Relaxed structures from a DFT study of an O vacancy near the interface of SiO2 on the polar faces of Al0.25Ga0.75N

They can include metastable forms and reference structures, such as a clean host or a free molecule. Learned potentials proposed many of the starting structures, and made any amorphous part.

A periodic cell (Al20Ga59H6N75O72Si33, charge +1, net moment 1 μB), relaxed in r2SCAN:
265
Lattice="11.4786 0 0 -0.4415 11.4701 0 0.8757 -0.6175 24.9292" pbc="T T T"
N 2.275 8.839 0.442
N 8.485 7.197 0.467
N 4.611 11.064 0.58
N 9.389 4.163 0.672
N 6.232 4.902 0.741
N 3.281 5.719 0.718
N 0.146 6.446 0.708
N 5.411 7.938 0.675
N 1.02 3.393 0.848
N 10.741 9.573 0.833
N 7.772 10.328 0.8
N 1.849 0.404 0.875
N 10.358 1.138 0.925
N 7.211 1.906 0.857
N 4.122 2.709 0.97
Ga 8.021 5.42 1.246
Ga 10.282 7.721 1.229
Ga 4.08 9.301 1.216
Ga 6.781 0.088 1.345
Ga 3.728 0.855 1.306
Ga 11.139 4.699 1.342
Ga 1.907 7.029 1.274
Ga 7.206 8.524 1.299
Al 1.033 10.062 1.305
Ga 8.995 2.401 1.404
Ga 2.769 3.981 1.438
Al 5.006 6.179 1.376
Al 9.467 10.858 1.43
Al 0.576 1.659 1.47
Ga 5.902 3.178 1.504
N 8.021 5.462 3.231
N 10.261 7.733 3.206
N 7.145 8.497 3.243
N 4.09 9.235 3.214
N 1.086 9.99 3.209
N 6.761 0.097 3.29
N 3.71 0.864 3.28
N 0.612 1.655 3.326
N 8.959 2.417 3.342
N 11.155 4.7 3.283
N 4.993 6.229 3.273
N 1.96 7.024 3.255
N 9.427 10.804 3.3
N 5.898 3.218 3.411
N 2.792 4.011 3.366
Ga 1.936 0.339 3.882
Ga 10.306 1.135 3.926
Ga 4.109 2.665 3.943
Ga 9.376 4.223 3.922
Al 6.307 4.989 3.92
Al 3.25 5.761 3.913
Ga 0.151 6.492 3.873
Ga 8.5 7.234 3.885
Al 5.41 7.999 3.863
Al 2.369 8.769 3.887
Ga 10.764 9.512 3.866
Ga 7.644 10.284 3.912
Ga 4.559 11.031 3.912
Ga 7.196 1.884 3.965
Ga 1.016 3.449 3.951
N 1.923 0.354 5.827
N 6.31 4.989 5.814
N 3.219 5.775 5.815
N 0.176 6.467 5.846
N 8.506 7.259 5.836
N 5.4 8.041 5.774
N 2.39 8.754 5.813
N 10.759 9.528 5.813
N 10.302 1.13 5.857
N 7.176 1.853 5.898
N 4.1 2.666 5.881
N 0.981 3.462 5.879
N 9.428 4.231 5.868
N 7.604 10.322 5.864
N 4.584 11.02 5.878
Al 1.915 7 6.428
Ga 10.286 7.751 6.446
Ga 9.409 10.8 6.434
Al 6.749 0.102 6.477
Ga 3.689 0.858 6.471
Ga 0.598 1.641 6.464
Ga 8.964 2.415 6.452
Ga 5.884 3.202 6.488
Ga 2.769 3.977 6.457
Al 11.168 4.715 6.452
Ga 8.064 5.478 6.513
Ga 4.997 6.262 6.506
Ga 7.161 8.519 6.492
Al 4.128 9.268 6.453
Ga 1.044 10.044 6.456
N 11.17 4.692 8.336
N 1.919 6.987 8.336
N 6.744 0.124 8.37
N 3.661 0.907 8.425
N 0.631 1.604 8.406
N 8.962 2.405 8.372
N 5.852 3.242 8.444
N 2.8 3.941 8.394
N 10.257 7.775 8.391
N 4.164 9.244 8.371
N 1.05 10.11 8.437
N 9.41 10.795 8.368
N 8.019 5.457 8.466
N 5.047 6.261 8.503
N 7.121 8.493 8.457
Al 4.104 2.695 8.943
Ga 0.107 6.485 8.944
Ga 2.377 8.777 8.937
Al 1.944 0.406 9.016
Ga 10.293 1.124 8.965
Ga 7.194 1.921 9.02
Ga 1.02 3.418 9.029
Ga 9.403 4.185 9.015
Ga 3.262 5.705 9.044
Ga 10.729 9.546 9.023
Ga 7.634 10.297 8.992
Ga 4.547 11.059 9.023
Al 6.307 4.964 9.136
Ga 8.498 7.248 9.101
Al 5.413 8.02 9.157
N 4.071 2.74 10.784
N 10.289 1.142 10.872
N 9.425 4.122 10.927
N 0.144 6.516 10.868
N 2.344 8.732 10.914
N 7.666 10.302 10.91
N 1.969 0.424 10.974
N 7.246 1.923 10.974
N 0.985 3.34 10.974
N 3.19 5.751 11.037
N 8.525 7.245 11.045
N 10.755 9.585 11.015
N 4.522 11.037 10.996
N 6.304 4.94 11.104
N 5.343 8.084 11.145
Al 1.861 6.982 11.222
Ga 1.075 10.087 11.355
Ga 6.77 0.124 11.52
Ga 3.8 1.004 11.5
Al 0.536 1.58 11.548
Ga 11.188 4.697 11.512
Ga 9.396 10.858 11.512
Al 9.007 2.391 11.55
Ga 5.81 3.089 11.573
Ga 2.738 3.911 11.659
Ga 8.15 5.413 11.67
Ga 10.309 7.753 11.734
Ga 7.212 8.546 11.68
Al 3.976 9.356 11.714
Ga 4.97 6.228 11.815
O 5.089 1.936 13.015
O 11.718 1.032 13.177
H 2.792 3.789 13.178
H 10.538 7.898 13.242
O 6.899 -0.136 13.29
O 9.282 2.16 13.25
O 11.386 5.153 13.258
O 3.081 9.685 13.25
O 8.688 5.225 13.388
O 7.573 8.899 13.451
O 4.99 6.041 13.648
O 9.1 11.06 13.661
Si 10.29 1.112 13.931
Si 7.536 10.402 14.009
Si 10.084 5.23 14.188
Si 5.214 2.182 14.631
O 6.358 3.357 14.794
O 3.247 7.589 14.812
Si 3.18 9.19 14.801
Si 4.167 6.273 15.015
O 3.72 2.571 15.123
O 10.063 6.558 15.165
O 10.199 4.016 15.251
O 3.063 5.105 15.279
O 4.548 9.813 15.349
O 5.63 0.926 15.547
O 10.595 1.442 15.487
O 7.086 10.517 15.568
O 1.172 3.164 15.713
Si 2.723 3.625 15.825
O 1.916 9.539 15.799
O 7.737 5.543 15.902
Si 11.077 2.921 16.014
Si 5.55 10.891 15.99
Si 7.122 4.019 16.069
Si 8.921 6.627 16.283
O 5.083 6.483 16.382
O 8.576 8.219 16.571
O 10.883 9.562 16.556
O 8.177 2.982 16.723
Si 0.936 9.307 17.059
O 5.974 4.183 17.205
Si 9.458 9.348 17.321
O 3.058 3.615 17.392
O 10.644 3.003 17.593
O 5.316 10.733 17.57
Si 5.616 5.678 17.711
O 9.477 6.153 17.734
O 8.62 10.681 17.73
O 1.094 7.901 17.886
Si 9.083 2.96 18.071
O 1.269 10.522 18.156
O 6.933 6.234 18.538
Si 3.146 4.497 18.718
O 1.836 5.447 18.834
O 4.41 5.512 18.768
O 10.001 8.884 18.814
O 8.816 1.591 18.873
Si 8.459 5.765 18.935
Si 5.593 -0.472 19.143
Si 8.611 0.028 19.074
O 8.623 4.154 19.083
Si 1.433 6.964 19.202
O 4.666 0.867 19.31
O 7.136 -0.292 19.625
Si 1.308 10.98 19.685
O 3.321 3.345 19.832
O 4.432 9.702 19.842
O 2.701 7.663 19.933
O 2.161 1.022 19.975
Si 10.197 9.76 20.14
Si 3.628 1.806 20.158
O 11.653 6.783 20.235
O 9.658 -0.466 20.267
O 8.971 6.54 20.265
Si 3.274 8.96 20.701
O 1.993 10.007 20.735
Si 10.291 7.06 21.052
O 10.308 8.697 21.306
O 4.261 1.917 21.622
O 5.715 -0.255 22.111
O 3.616 8.584 22.229
O 10.13 6.444 22.558
Si 5.226 1.166 22.662
O 6.143 8.637 23.137
O 5.342 4.168 23.236
O 1.512 7.322 23.246
O 11.479 4.276 23.269
O 2.749 4.715 23.329
O 6.455 1.929 23.388
O 10.2 1.923 23.358
O 8.774 4.104 23.36
O 7.409 6.273 23.38
O 8.191 -0.566 23.505
O 1.548 0.869 23.47
O 4.688 6.597 23.532
O 8.777 8.35 23.475
Ga 6.005 10.37 23.533
Si 2.674 8.37 23.564
O 2.033 9.877 23.622
O 10.332 10.38 23.566
Ga 7.018 3.722 23.735
Ga 1.184 5.569 23.692
Si 8.964 6.764 23.659
O 4.127 0.664 23.811
Si 10.202 3.466 23.786
Si 4.2 5.07 23.848
Si 6.148 7.239 23.83
Ga 11.28 0.612 23.892
Si 8.864 9.871 23.959
Si 2.706 -0.055 24.054
H 11.57 9.044 24.741
H 8.044 1.268 24.761
H 1.93 2.766 24.752
H 5.084 2.15 24.888

A periodic cell (Al20Ga59H6N75O72Si33, charge +2), relaxed in r2SCAN:
265
Lattice="11.4786 0 0 -0.4415 11.4701 0 0.8757 -0.6175 24.9292" pbc="T T T"
N 2.258 8.866 0.421
N 8.474 7.196 0.485
N 4.588 11.083 0.546
N 9.386 4.17 0.664
N 6.223 4.911 0.728
N 3.266 5.73 0.708
N 0.139 6.457 0.695
N 5.397 7.951 0.663
N 1.866 0.447 0.795
N 7.205 1.913 0.835
N 1.012 3.408 0.833
N 10.735 9.591 0.815
N 7.755 10.336 0.79
N 10.353 1.142 0.9
N 4.112 2.707 0.929
Ga 10.278 7.735 1.23
Ga 4.066 9.316 1.205
Ga 6.765 0.1 1.334
Ga 3.72 0.867 1.317
Ga 11.132 4.71 1.343
Ga 8.015 5.417 1.258
Ga 1.895 7.046 1.271
Ga 7.192 8.531 1.306
Al 1.027 10.098 1.28
Al 0.572 1.672 1.444
Ga 8.99 2.406 1.396
Ga 2.763 3.984 1.429
Al 4.996 6.188 1.371
Al 9.455 10.868 1.423
Ga 5.891 3.181 1.484
N 8.014 5.46 3.232
N 1.953 7.03 3.244
N 10.256 7.737 3.198
N 7.137 8.499 3.241
N 4.083 9.241 3.198
N 1.08 10.007 3.182
N 6.75 0.101 3.275
N 3.702 0.868 3.27
N 0.607 1.655 3.301
N 8.952 2.418 3.331
N 11.149 4.702 3.278
N 4.986 6.231 3.264
N 9.417 10.809 3.288
N 5.889 3.219 3.391
N 2.788 4.011 3.352
Ga 1.927 0.346 3.882
Ga 10.302 1.138 3.919
Ga 4.104 2.67 3.944
Ga 1.012 3.448 3.945
Ga 9.371 4.22 3.924
Al 6.298 4.987 3.918
Al 3.243 5.762 3.908
Ga 0.144 6.494 3.872
Ga 8.494 7.234 3.884
Al 5.401 8 3.859
Al 2.36 8.777 3.874
Ga 10.758 9.519 3.854
Ga 7.635 10.288 3.909
Ga 4.552 11.033 3.911
Ga 7.187 1.887 3.959
N 1.919 0.353 5.821
N 10.297 1.128 5.848
N 6.303 4.979 5.812
N 3.214 5.766 5.808
N 0.17 6.46 5.84
N 8.5 7.252 5.832
N 5.392 8.034 5.769
N 2.384 8.75 5.798
N 10.754 9.524 5.799
N 7.169 1.85 5.892
N 4.098 2.66 5.878
N 0.98 3.457 5.872
N 9.422 4.223 5.866
N 7.597 10.32 5.859
N 4.577 11.018 5.872
Al 11.164 4.706 6.45
Al 1.91 6.992 6.42
Ga 10.281 7.746 6.439
Al 4.122 9.263 6.446
Ga 1.038 10.039 6.445
Ga 9.406 10.797 6.428
Al 6.742 0.1 6.477
Ga 3.684 0.855 6.476
Ga 0.593 1.638 6.463
Ga 8.957 2.408 6.455
Ga 5.877 3.196 6.498
Ga 2.767 3.969 6.461
Ga 8.056 5.468 6.515
Ga 4.992 6.253 6.507
Ga 7.155 8.512 6.487
N 11.167 4.675 8.334
N 1.917 6.967 8.325
N 6.737 0.116 8.372
N 3.658 0.896 8.433
N 0.627 1.593 8.404
N 8.954 2.391 8.375
N 2.804 3.924 8.4
N 10.253 7.762 8.381
N 4.162 9.232 8.362
N 1.046 10.097 8.42
N 9.41 10.785 8.361
N 5.846 3.23 8.457
N 8.012 5.439 8.468
N 5.045 6.244 8.506
N 7.118 8.48 8.452
Ga 0.103 6.47 8.936
Ga 2.371 8.76 8.915
Al 1.936 0.387 9.009
Ga 10.29 1.115 8.965
Ga 7.188 1.912 9.035
Al 4.104 2.681 8.969
Ga 1.022 3.406 9.03
Ga 9.4 4.171 9.019
Ga 3.26 5.69 9.047
Ga 10.729 9.532 9.013
Ga 7.632 10.287 8.978
Ga 4.543 11.042 9.023
Ga 8.497 7.23 9.092
Al 6.303 4.949 9.156
Al 5.408 8.005 9.151
N 4.075 2.713 10.823
N 10.293 1.129 10.876
N 9.425 4.103 10.933
N 0.139 6.495 10.86
N 2.34 8.706 10.877
N 7.668 10.289 10.894
N 1.959 0.394 10.967
N 7.24 1.908 10.994
N 0.997 3.325 10.976
N 3.188 5.728 11.044
N 8.526 7.216 11.036
N 10.757 9.562 11.005
N 4.515 11.011 11.011
N 6.299 4.919 11.14
N 5.339 8.063 11.145
Al 1.856 6.961 11.206
Ga 1.08 10.054 11.359
Ga 6.77 0.101 11.513
Ga 3.776 0.969 11.488
Al 0.543 1.569 11.541
Ga 11.192 4.678 11.506
Ga 9.405 10.84 11.489
Al 9.008 2.373 11.564
Ga 5.806 3.06 11.632
Ga 7.216 8.523 11.644
Ga 2.737 3.895 11.691
Ga 8.157 5.393 11.689
Ga 10.307 7.734 11.725
Al 3.955 9.321 11.7
Ga 4.959 6.213 11.829
O 5.083 1.934 13.113
O 11.759 1.067 13.188
H 2.804 3.787 13.219
H 10.55 7.87 13.232
O 2.972 9.599 13.214
O 6.95 -0.144 13.282
O 9.301 2.156 13.267
O 11.418 5.118 13.254
O 8.72 5.199 13.409
O 7.644 8.879 13.396
O 9.162 11.054 13.636
O 4.903 6.072 13.678
Si 10.329 1.12 13.933
Si 7.611 10.38 13.947
Si 10.127 5.199 14.195
Si 5.257 2.131 14.73
Si 3.138 9.184 14.783
O 6.379 3.332 14.869
O 3.161 7.582 14.929
Si 4.141 6.296 15.075
O 10.117 6.532 15.169
O 4.572 9.807 15.153
O 3.802 2.527 15.346
O 10.271 4.002 15.28
O 10.634 1.433 15.499
O 3.14 5.068 15.482
O 7.172 10.45 15.506
O 5.704 0.851 15.637
O 1.944 9.655 15.82
O 1.241 3.127 15.857
O 7.759 5.575 15.922
Si 5.623 10.764 15.897
Si 2.788 3.583 16.012
Si 11.124 2.899 16.055
Si 7.13 4.056 16.108
Si 8.959 6.663 16.259
O 5.119 6.575 16.393
O 8.665 8.286 16.449
O 10.913 9.811 16.692
O 8.183 3.021 16.768
Si 0.998 9.598 17.13
O 5.973 4.258 17.24
Si 9.438 9.445 17.256
O 5.482 10.282 17.438
O 10.659 2.993 17.63
O 3.048 3.596 17.636
Si 5.623 5.764 17.717
O 9.466 6.241 17.747
O 8.584 10.76 17.702
O 1.051 8.225 18.026
Si 9.102 3.001 18.099
O 1.444 10.832 18.136
O 1.764 5.715 18.592
O 6.931 6.303 18.563
Si 3.047 4.762 18.735
O 4.394 5.638 18.77
O 9.776 8.833 18.778
O 8.813 1.649 18.94
Si 8.453 5.811 18.933
Si 8.525 0.1 19.02
O 4.368 0.174 18.983
Si 5.195 10.602 18.972
O 8.646 4.209 19.093
Si 1.364 7.153 19.212
Si 2.822 -0.157 19.356
O 7.024 -0.212 19.494
O 4.721 9.31 19.845
O 2.314 1.305 19.962
O 2.623 7.683 20.06
O 2.991 3.915 20.168
O 11.61 6.807 20.237
Si 9.664 9.539 20.166
O 8.938 6.546 20.301
O 9.031 10.958 20.279
Si 3.283 2.423 20.521
O 2.363 10.226 20.548
Si 3.387 8.943 20.721
Si 10.27 6.998 21.095
O 10.203 8.661 21.321
O 4.55 2.075 21.351
O 5.696 -0.246 22.076
O 3.643 8.598 22.267
Si 5.292 1.215 22.577
O 10.138 6.419 22.597
O 6.153 8.635 23.108
O 5.31 4.122 23.249
O 1.501 7.345 23.235
O 6.52 1.949 23.305
O 10.172 1.935 23.342
O 11.499 4.263 23.254
O 2.746 4.714 23.296
O 1.501 0.903 23.406
O 8.788 4.147 23.357
O 7.397 6.262 23.378
O 4.699 6.58 23.508
O 8.773 8.328 23.485
Ga 5.982 10.367 23.511
O 10.305 10.376 23.539
O 7.733 10.878 23.461
O 4.033 0.858 23.592
Si 2.653 8.406 23.562
O 2.041 9.932 23.555
Ga 7.026 3.757 23.727
Ga 1.183 5.583 23.691
Si 8.951 6.739 23.69
Si 10.206 3.476 23.782
Si 4.192 5.07 23.849
Si 6.142 7.244 23.821
Ga 11.246 0.611 23.87
Si 2.697 0.011 23.971
Si 8.845 9.859 23.957
H 8.047 1.278 24.739
H 1.912 2.792 24.737
H 11.55 9.056 24.723
H 5.046 2.147 24.846

A periodic cell (Al20Ga59H6N75O72Si33, charge +1, net moment 1 μB), relaxed in r2SCAN:
265
Lattice="11.4786 0 0 -0.4415 11.4701 0 0.8757 -0.6175 24.9292" pbc="T T T"
N 2.273 8.868 0.423
N 8.482 7.189 0.488
N 4.6 11.087 0.548
N 9.394 4.169 0.671
N 6.23 4.912 0.731
N 3.273 5.732 0.709
N 0.146 6.458 0.692
N 5.406 7.95 0.667
N 1.879 0.449 0.802
N 7.215 1.915 0.841
N 1.022 3.41 0.834
N 10.748 9.586 0.822
N 7.762 10.338 0.811
N 10.364 1.145 0.904
N 4.122 2.708 0.929
Ga 10.283 7.732 1.226
Ga 4.079 9.319 1.198
Ga 6.775 0.1 1.334
Ga 3.732 0.866 1.314
Ga 11.141 4.712 1.338
Ga 8.023 5.417 1.255
Ga 1.901 7.051 1.263
Ga 7.205 8.528 1.3
Al 1.039 10.098 1.274
Al 0.581 1.673 1.44
Ga 9.002 2.404 1.394
Ga 2.773 3.986 1.424
Al 5.004 6.19 1.368
Al 9.468 10.869 1.415
Ga 5.9 3.182 1.482
N 8.024 5.459 3.234
N 1.961 7.029 3.242
N 10.265 7.736 3.199
N 7.148 8.497 3.243
N 4.095 9.242 3.198
N 1.092 10.007 3.181
N 6.76 0.101 3.28
N 3.714 0.868 3.271
N 0.618 1.655 3.301
N 8.963 2.416 3.334
N 11.16 4.702 3.277
N 4.995 6.231 3.264
N 9.43 10.808 3.288
N 5.898 3.218 3.392
N 2.798 4.01 3.35
Ga 10.769 9.518 3.85
Ga 1.938 0.345 3.877
Ga 10.314 1.135 3.918
Ga 4.114 2.669 3.941
Ga 1.021 3.446 3.941
Ga 9.381 4.219 3.921
Al 6.307 4.986 3.915
Al 3.252 5.761 3.902
Ga 0.153 6.494 3.869
Ga 8.504 7.234 3.884
Al 5.412 8.001 3.855
Al 2.371 8.777 3.87
Ga 7.649 10.287 3.905
Ga 4.562 11.033 3.91
Ga 7.198 1.886 3.958
N 1.93 0.351 5.816
N 6.313 4.979 5.809
N 3.224 5.764 5.803
N 0.178 6.458 5.838
N 8.513 7.252 5.835
N 5.403 8.034 5.766
N 2.395 8.748 5.795
N 10.767 9.522 5.795
N 10.311 1.123 5.85
N 7.18 1.848 5.892
N 4.107 2.657 5.877
N 0.989 3.452 5.87
N 9.432 4.221 5.865
N 7.611 10.319 5.861
N 4.588 11.017 5.872
Al 11.175 4.703 6.447
Al 1.919 6.991 6.414
Ga 10.294 7.75 6.444
Al 4.132 9.262 6.443
Ga 1.048 10.039 6.446
Ga 9.423 10.79 6.434
Al 6.754 0.097 6.477
Ga 3.692 0.851 6.477
Ga 0.607 1.631 6.468
Ga 8.97 2.403 6.451
Ga 5.888 3.194 6.492
Ga 2.775 3.966 6.456
Ga 8.068 5.468 6.511
Ga 5.002 6.253 6.5
Ga 7.165 8.512 6.485
N 11.178 4.668 8.33
N 1.925 6.962 8.315
N 6.748 0.112 8.373
N 3.666 0.891 8.433
N 0.644 1.581 8.411
N 8.967 2.383 8.371
N 2.81 3.919 8.393
N 10.27 7.77 8.388
N 4.171 9.233 8.357
N 1.061 10.097 8.412
N 9.433 10.774 8.368
N 5.856 3.229 8.45
N 8.024 5.439 8.464
N 5.053 6.245 8.498
N 7.126 8.479 8.451
Ga 0.112 6.466 8.93
Ga 2.375 8.76 8.91
Al 1.952 0.372 9.039
Ga 10.303 1.106 8.97
Ga 7.199 1.911 9.028
Al 4.111 2.676 8.961
Ga 1.03 3.395 9.032
Ga 9.41 4.164 9.012
Ga 3.267 5.686 9.035
Ga 7.652 10.284 8.979
Ga 4.55 11.042 9.026
Al 6.311 4.95 9.146
Ga 8.511 7.233 9.088
Al 5.413 8.007 9.144
Ga 10.766 9.536 9.051
N 4.083 2.717 10.807
N 2.354 8.686 10.85
N 10.3 1.119 10.877
N 9.431 4.095 10.922
N 0.146 6.487 10.852
N 7.689 10.286 10.892
N 1.985 0.382 10.995
N 7.246 1.91 10.987
N 1 3.31 10.978
N 3.194 5.719 11.027
N 8.536 7.221 11.028
N 10.811 9.569 11.049
N 4.521 11.011 11.017
N 6.304 4.924 11.126
N 5.336 8.069 11.141
Al 1.864 6.951 11.186
Ga 6.786 0.097 11.501
Ga 3.797 0.986 11.528
Ga 11.197 4.67 11.502
Ga 1.154 10.042 11.522
Ga 9.428 10.828 11.514
Al 0.552 1.546 11.552
Al 9.018 2.366 11.562
Ga 5.81 3.064 11.611
Ga 7.219 8.524 11.638
Ga 2.743 3.891 11.679
Ga 8.164 5.394 11.667
Ga 10.322 7.734 11.728
Al 3.937 9.324 11.671
Ga 4.958 6.214 11.818
O 5.032 1.913 13.084
O 2.719 9.672 13.138
O 11.743 1.005 13.185
H 2.809 3.791 13.205
O 11.418 5.127 13.242
H 10.547 7.85 13.238
O 6.957 -0.11 13.269
O 9.308 2.135 13.259
O 8.717 5.189 13.379
O 7.606 8.88 13.389
O 4.884 6.083 13.66
O 9.132 11.035 13.678
Si 10.318 1.093 13.948
Si 7.565 10.374 13.965
Si 10.118 5.203 14.177
Si 5.21 2.157 14.702
Si 2.975 9.24 14.725
O 6.342 3.349 14.796
O 3.126 7.638 14.8
Si 4.097 6.349 15.039
O 4.405 9.934 14.976
O 10.102 6.529 15.143
O 10.242 3.987 15.231
O 3.761 2.591 15.299
O 3.083 5.131 15.448
O 10.64 1.434 15.499
O 7.018 10.401 15.486
O 5.644 0.886 15.619
O 1.211 3.166 15.834
O 7.718 5.6 15.845
O 1.818 9.636 15.812
Si 5.481 10.774 15.841
Si 11.097 2.915 16.043
Si 2.751 3.64 15.986
Si 7.094 4.086 16.041
Si 8.922 6.683 16.216
O 5.058 6.642 16.36
O 8.61 8.289 16.363
O 8.139 3.041 16.692
O 10.825 9.755 16.776
O 5.918 4.307 17.149
Si 0.906 9.581 17.169
Si 9.322 9.403 17.32
O 5.229 10.242 17.347
O 10.61 3.032 17.598
O 3.025 3.641 17.601
O 8.502 10.788 17.59
Si 5.598 5.809 17.667
O 9.431 6.215 17.689
Si 9.04 3.004 18.043
O 1.039 8.209 18.042
O 1.404 10.829 18.13
O 6.911 6.326 18.508
O 1.743 5.72 18.636
Si 3.039 4.786 18.725
O 4.38 5.671 18.732
O 9.437 8.748 18.795
O 8.768 1.657 18.864
Si 8.43 5.812 18.895
Si 5.107 10.633 18.896
Si 8.495 0.096 18.955
O 4.287 0.216 18.978
O 8.552 4.201 19.023
O 6.926 -0.131 19.308
Si 1.332 7.164 19.251
Si 2.749 -0.151 19.364
O 4.676 9.353 19.815
O 2.259 1.318 19.982
O 3.037 3.903 20.137
O 2.611 7.692 20.078
Si 8.914 9.31 20.244
O 8.932 10.94 20.181
O 8.939 6.432 20.298
O 11.597 6.825 20.277
Si 3.285 2.405 20.495
O 2.333 10.244 20.565
Si 3.366 8.969 20.711
Si 10.22 7.068 21.074
O 10.031 8.674 21.234
O 4.536 2.063 21.354
O 5.724 -0.237 22.067
O 3.649 8.626 22.261
Si 5.299 1.216 22.569
O 10.137 6.443 22.591
O 6.145 8.639 23.123
O 1.52 7.348 23.243
O 6.518 1.957 23.308
O 5.311 4.128 23.251
O 11.506 4.255 23.264
O 2.746 4.719 23.302
O 1.512 0.913 23.427
O 10.173 1.928 23.363
O 8.794 4.144 23.369
O 7.398 6.252 23.384
O 8.195 -0.581 23.49
O 4.702 6.586 23.511
O 8.74 8.322 23.538
Ga 6.004 10.375 23.498
O 4.051 0.843 23.595
Si 2.667 8.413 23.554
O 2.039 9.931 23.576
O 10.331 10.35 23.6
Ga 7.029 3.765 23.721
Ga 1.176 5.592 23.675
Si 8.96 6.735 23.681
Si 10.211 3.471 23.786
Si 4.193 5.076 23.847
Si 6.151 7.244 23.822
Ga 11.254 0.599 23.857
Si 2.707 0.011 23.976
Si 8.856 9.854 23.972
H 8.059 1.277 24.744
H 1.92 2.792 24.738
H 11.559 9.055 24.73
H 5.06 2.145 24.846
